Within MACE-MPA-0 (machine-learned potential), tetragonal RuCoAl$_2$ in P4/mmm (P4/mmm ordering, 67% unlike pairs) is found to have an energy relative to the P4/mmm order with 33% unlike pairs of -18.33 meV/atom.